DFT results

Q: What does LDA give for Ga1 I1 Y1 (space group P-3m1, trigonal)?
A: The density of states within about 0.2 eV of the Fermi level is 0.250 states/eV per atom.

Q: What does r²SCAN+D3(BJ)-ATM give for La2 Lu1 Sn2 (space group Immm, orthorhombic)?
A: The density of states within about 0.2 eV of the Fermi level is 0.816 states/eV per atom.

Task: estimate the rMS-RPBEl result for Al4 Ba2 Ga3 Ge1 (space group P-4m2, tetragonal) (+4.5% biaxial strain in the (001) plane).
Answer: density of states within about 0.2 eV of the Fermi level 0.316 states/eV per atom

Task: estimate the r²SCAN result for SrMg2Hg2 (space group I4/mmm).
Answer: density of states within about 0.2 eV of the Fermi level 0.522 states/eV per atom, elastic constant C11 38.15 GPa, elastic constant C12 44.86 GPa, elastic constant C13 37.78 GPa, elastic constant C33 65.37 GPa and elastic constant C44 21.84 GPa

Task: estimate the r²SCAN result for S1 Sb1 Sc1 (space group P4/nmm, tetragonal).
Answer: density of states within about 0.2 eV of the Fermi level 0.101 states/eV per atom

Q: What does GGA-PBEsol give for C4 Mo1 Si2 Ta1 (space group P3m1, trigonal) (at 6 GPa)?
A: The density of states within about 0.2 eV of the Fermi level is 0.382 states/eV per atom.

Q: What does LDA give for PtLi (space group Pmmn) (on the lattice of PtPd)?
A: The density of states within about 0.2 eV of the Fermi level is 0.614 states/eV per atom and the mean Fermi velocity is 4.031 10⁵ m/s.

Q: What does GGA-PBEsol give for Br6 Rh1 Sr1 (space group R-3m, rhombohedral)?
A: The density of states within about 0.2 eV of the Fermi level is 0.977 states/eV per atom, the spin polarisation near the Fermi level is -62.13 %, the elastic constant C11 is 7.67 GPa, the elastic constant C12 is 5.39 GPa, the elastic constant C13 is 13.15 GPa and the elastic constant C33 is 50.45 GPa.

Q: What does GGA-PBEsol give for C1 Lu2 (space group R-3m, rhombohedral)?
A: The density of states within about 0.2 eV of the Fermi level is 0.763 states/eV per atom, the mean Fermi velocity is 2.281 10⁵ m/s, the shear modulus (Hill average) is 39.06 GPa, the Young's modulus (Hill average) is 99.69 GPa, the elastic constant C11 is 175.5 GPa and the elastic constant C12 is 53.40 GPa.

Task: estimate the SCAN+rVV10 result for Mo1 Nb5 (space group P4/mmm, tetragonal).
Answer: density of states within about 0.2 eV of the Fermi level 1.124 states/eV per atom

Task: estimate the LDA result for Al2 Co4 Mo1 Ta1 (space group P4/mmm, tetragonal).
Answer: density of states within about 0.2 eV of the Fermi level 0.964 states/eV per atom, spin polarisation near the Fermi level -28.68 % and largest spin moment on one atom 0.805 μB

Q: What does r²SCAN give for Mo1 Rh5 Ru1 Ta1 (space group Pmm2, orthorhombic) (on the lattice of TaMoRuCo5)?
A: The density of states within about 0.2 eV of the Fermi level is 0.423 states/eV per atom.

Task: estimate the HSE06 result for Bi1 Te1 U1 (space group P4/nmm, tetragonal) (+1% biaxial strain in the (001) plane).
Answer: density of states within about 0.2 eV of the Fermi level 0.273 states/eV per atom, spin polarisation near the Fermi level 43.67 % and largest spin moment on one atom 2.703 μB

Q: What does LDA give for ordered In0.5Al0.5Te (space group R-3m, rhombohedral)?
A: The density of states within about 0.2 eV of the Fermi level is 0.197 states/eV per atom and the mean Fermi velocity is 6.822 10⁵ m/s.

Q: What does r²SCAN+rVV10 give for C54 TiGe2 (space group Fddd) (+2% uniaxial strain along [100])?
A: The density of states within about 0.2 eV of the Fermi level is 0.326 states/eV per atom, the energy relative to the unstrained cell is 4.120 meV/atom and the uniaxial stress, positive in tension is 4.228 GPa.

Task: estimate the WC result for Ga3 Nb2 Ti1 (space group Cmmm, orthorhombic).
Answer: density of states within about 0.2 eV of the Fermi level 0.451 states/eV per atom